First-principles data

Compound; Space group; System; Functional; Remark; Substitution energy [eV]
Hf3Zr2CN4; I4/mmm; Bi substituting for Zr, 1 in 10; PET-OMat-S (machine-learned potential); -; 7.12
NbRb2SeCl5; I4mm; Mo atom occupying a Nb lattice site, sublattice concentration 1/4; r2SCAN meta-GGA; -; 2.27
AlMgCa; P-62m; Cd atom occupying an Al lattice site (next to 6 Ca and 3 Mg), sublattice concentration 1/9; r2SCAN meta-GGA; doubtful; -0.19
Sn5Ge5Si2; P3m1; Al atom occupying a Ge lattice site (site 1 of 5), sublattice concentration 1/15; DFT (PBEsol); doubtful; 0.31
CsAlTe2; C2/c; P substituting for Te, 1 in 24; DFT (PBEsol); -; 1.64
K2Rb3CsAs2; P3m1; Sr atom occupying a Cs lattice site, sublattice concentration 1/4; DFT (PBEsol); -; -0.31
GaGe2Bi; I-42d; Sb substituting for Ge, 1 in 16; DFT (PBEsol); -; 0.13
TiO; P-62m; Ta atom occupying a Ti lattice site (6-fold site), sublattice concentration 1/18; OFR2; doubtful: it includes the strain energy of another functional's geometry; 2.46
MgCd3Hg2Te6; P1; In substituting for Hg (site 1 of 2), 1 in 4; DFT (PBEsol); -; 0.26
AlBN2; P3m1; Ge atom occupying a B lattice site, sublattice concentration 1/9; MACE-MPA-0+D3(BJ) (machine-learned potential); -; 1.52
InAsS; P21/m; Si atom occupying an As lattice site, sublattice concentration 1/8; HSE06 hybrid DFT; doubtful; 0.71
Ga3AgCa2Ge4; C222; Sn atom occupying a Ga lattice site (4-fold site), sublattice concentration 1/9; HSE06 hybrid DFT; -; 0.49
TiAg2Cu3Al4; Cm; Cd substituting for Ag (13-fold site), 1 in 6; PET-OMat-S (machine-learned potential); -; 0.40
Bi9La2Sr; P4/mmm; Ge atom occupying a Bi lattice site (site 2 of 4), sublattice concentration 1/18; optB86b-vdW; doubtful: it includes the strain energy of another functional's geometry; 0.37
Ag8As; I4/mmm; Pd atom occupying an Ag lattice site (next to 10 Ag and 2 As), sublattice concentration 1/24; HSE06 hybrid DFT; -; -0.58
Ga2Rh2Y; Cmme; Sn atom occupying a Ga lattice site (4-fold site), sublattice concentration 1/12; r2SCAN meta-GGA; -; 0.43